W2MoS6 [P1], Cl substituting for S (site 5 of 6), 1 in 24 by M06-SX (remark: doubtful) -> calculated largest energy gap near the Fermi level 1.099 eV
PtVMoSe6, neutral selenium vacancy (next to 2 Mo and 1 V) in a sheet, 27-atom cell by MS-PBEl -> density of states within about 0.4 eV of the Fermi energy 0.370 states/eV per atom